Simulation summary

## beta-trigermanium tetranitride
GGA-PBE results
heat of formation: 0.00 eV per atom
experimental value: Ge3N4 (phase not stated): formation enthalpy -61.9 kJ/mol (298 K)